First-principles data

hcp Al (P6₃/mmc, no. 194) was studied in WC, where its density of states within about 0.2 eV of the Fermi level equals 0.427 states/eV per atom and its mean Fermi velocity equals 14.68 10⁵ m/s.